We ran HISS on the (11-20) surface of NaKTeBr6 (P312) (14.7 Å thick layer) and found that its ionization potential (IP) is 7.10 eV. We ran HISS on the (100) surface of PdNa2Se2 (Cmc21) (3.7 Å thick layer) and found that its ionization potential (IP) is 4.80 eV.